Computed values

crystal; system; functional; remark; result
elementary step Ta(CH₃)₂(NH)Cl₂* → Ta(CH₃)₂NCl₂* + H* on the N-terminated (101̄1) surface of ε-phase TaN; -; harmonic transition-state theory on r2SCAN+rVV10//rev-vdW-DF2; "the same calculation in rev-vdW-DF2 missed its lab check on barriers; a reactant or product has no intact minimum"; 300 °C reverse rate constant per site at unit coverages, log10(k/s⁻¹) -2.5
reaction Ti(C6H6)2* → Ti(C6H6)* + C6H6* on Si-terminated C54-TiSi2(111) precovered with 17.6 Si per nm²; 1.82 nm² surface supercell; harmonic transition-state theory on RPBE//rev-vdW-DF2; "the surface itself rearranges; the layer rearranges into a lower form than its reference; an adsorbed state may be short-lived; the layer is metastable; DFT didn't follow the whole path"; 300 °C reverse rate constant per site at unit coverages, log10(k/s⁻¹) -3.8
elementary step H₂* → 2H* on Ir(111) in the presence of 3.1 acac* per nm²; 1.61 nm² cell, acac: acetylacetonate; harmonic transition-state theory on r2SCAN+rVV10//rev-vdW-DF2; "the same calculation in rev-vdW-DF2 missed its lab check on clean surfaces' barriers; the layer rearranges into a lower form than its reference; the layer has a lower arrangement that the search missed; the search may have missed a lower arrangement of the layer; no saddle, as the path falls straight to the products"; 300 °C reverse rate constant per site at unit coverages, log10(k/s⁻¹) 8.1
dissociation of Al(CH₃CH(CH₂)CH₃)2(Me-amd)* into Al(CH₃CH(CH₂)CH₃)(Me-amd)* and CH₃CH(CH₂)CH₃* on Al/Co-terminated CoAl(110); Me-amd: N,N'-dimethylacetamidinate; harmonic transition-state theory on rev-vdW-DF2; "this method missed its lab check on barriers; the saddle has no imaginary mode on a rigid slab"; "300 °C reverse rate constant per site at unit coverages, log10(k/s⁻¹) 2.1; log10 of the reactive sticking coefficient at 300 °C 0.0"
elementary step O₃* → O₂* + O* over Ru(0001) in the presence of 1.3 adsorbed PhEt molecules per nm²; 1.59 nm² cell, PhEt: ethylbenzene; harmonic transition-state theory on optB88-vdW//rev-vdW-DF2; "the same calculation in rev-vdW-DF2 missed its lab check on clean surfaces' barriers; an adsorbed state may be short-lived; no saddle, as the path falls straight to the products; may be too fast, as any rise to the separated fragments isn't counted; a reactant or product has no intact minimum"; 300 °C reverse rate constant per site at unit coverages, log10(k/s⁻¹) -14.1
the reaction Mo((CH3)3CN)2* → Mo((CH3)3CN)* + (CH3)3CN* on Mo(110); -; harmonic transition-state theory on r2SCAN+rVV10//rev-vdW-DF2; "the same calculation in rev-vdW-DF2 missed its lab check on barriers; a bond is so stretched that an adsorbate may be little more than its pieces; a ligand is bound by another atom than usual; the saddle is mainly another motion than the bond's breaking"; 300 °C reverse rate constant per site at unit coverages, log10(k/s⁻¹) 5.5
the reaction AlH(CH3)2Cl* + Rh(CO)2* → Al(CH3)2Cl* + RhH(CO)2* on Al/Rh-terminated RhAl(110); -; harmonic transition-state theory on r2SCAN+rVV10//rev-vdW-DF2; "the same calculation in rev-vdW-DF2 missed its lab check on barriers; the saddle has no imaginary mode on a rigid slab; the barrier may be far too high, as the path may not begin at the reactant's lowest pose"; 300 °C reverse rate constant per site at unit coverages, log10(k/s⁻¹) 7.8
the reaction H2* → 2 H* on Rh(111) precovered with 2.5 (Cp) per nm²; 1.57 nm² cell; harmonic transition-state theory on optB88-vdW//rev-vdW-DF2; the same calculation in rev-vdW-DF2 missed its lab check on clean surfaces' barriers; "300 °C reverse rate constant per site at unit coverages, log10(k/s⁻¹) 7.9; log10 of the reactive sticking probability at 300 °C, assuming no blocking by the layer -0.6"
surface reaction AlH(CH₃)₂I* → AlH(CH₃)₂* + I* on the Al-terminated γ-TiAl(110) surface; -; harmonic transition-state theory on rev-vdW-DF2; "this method missed its lab check on barriers; only an estimate, as no saddle converged"; 300 °C reverse rate constant per site at unit coverages, log10(k/s⁻¹) 9.7
reaction of adsorbed MoF₅ with adsorbed Si to form adsorbed MoF₄ and adsorbed SiF on the Si-terminated (112) surface of MoSi₂ in the tetragonal structure; -; harmonic transition-state theory on r2SCAN+rVV10//rev-vdW-DF2; "the same calculation in rev-vdW-DF2 missed its lab check on barriers; the surface itself rearranges; further bonds break past the saddle"; 300 °C reverse rate constant per site at unit coverages, log10(k/s⁻¹) 1.2
the reaction chain-C6* → 2 CCC* on Si-terminated tetragonal WSi2(112); chain-C6: a chain of bare carbon atoms; harmonic transition-state theory on r2SCAN+rVV10//rev-vdW-DF2; "the same calculation in rev-vdW-DF2 missed its lab check on barriers; the surface itself rearranges"; 300 °C reverse rate constant per site at unit coverages, log10(k/s⁻¹) -8.0
the reaction Mo(NH3)F3* → MoF3* + NH3* on Mo/N-terminated β-Mo2N(001); -; harmonic transition-state theory on optB88-vdW//rev-vdW-DF2; "the same calculation in rev-vdW-DF2 missed its lab check on barriers; the program warned about an electronic state"; 300 °C reverse rate constant per site at unit coverages, log10(k/s⁻¹) 4.3